PdNiAuAg in Cm / EAM (force field) / bulk elastic modulus 156 GPa
(100) Fe4Ni surface in C2/m, d_slab = 5.7 Å / GGA-PBEsol / magnetic moment 2.33 μB per atom
HfO2 in P42/nmc, (100) surface, 3.6 Å film / rev-vdW-DF2 / electron affinity 2.50 eV; vs experiment: HfO2 (phase not stated): electron affinity = 2.7 eV
GeTi3O8 in C222, N(O) (site 1 of 3), 12.5% N substitution / GGA-PBEsol / cell parameter a 5.329 Å / cell length b 9.587 Å / cell parameter along the c axis 5.320 Å / average distance from the dopant site to its 3 nearest neighbors 1.975 Å / ΔV/V (per-atom volumes) 1.197 %
α-cristobalite SiO2 in P41212, neutral H interstitial, 24-atom cell / optB88-vdW / net spin magnetic moment per cell 1 μ_B / largest single-site spin moment (m_max) 0.373 μ_B
(111) Cu3Au-type MnNi3 surface, d_slab = 4.0 Å / GGA-PBEsol / magnetic moment 1.38 μB per atom
InAlO3 in R3m, V(In)⁰, periodic cell with 35 atoms / GGA-PBE / net spin magnetic moment per cell 3 μ_B / largest single-site spin moment (m_max) 0.334 μ_B
(11-20) Pb4S3Se surface in R-3m, d_slab = 8.4 Å / GGA-PBE (remark: doubtful: it includes the strain energy of another functional's geometry) / E_surf 0.27 J/m²
Cs2Ni3Se4 in Fmmm, (110) surface, 8.1 Å film / GGA-PBE / nearest-neighbor distance averaged over all atoms 2.595 Å / film thickness measured between the outermost atomic centers 6.827 Å / shortest interatomic distance d_min 2.183 Å
Mo3Al in Immm / revPBE / density of electronic states g(E) within roughly 0.2 eV on either side of the Fermi level 0.767 states/eV per atom / average electron speed at the Fermi level 3.700 10⁵ m/s
MoReSe4 in Cm, sheet, 1-layer-thick film / PBE+D3(BJ) / nearest-neighbor distance averaged over all atoms 2.516 Å / geometric thickness (center to center of the outermost atoms) 3.609 Å / cell parameter a 3.201 Å / cell length b 5.708 Å
InGaSe2 in P63mc, sheet, 3 layers / HSE06@PBE / calculated minimum vertical band gap 1.429 eV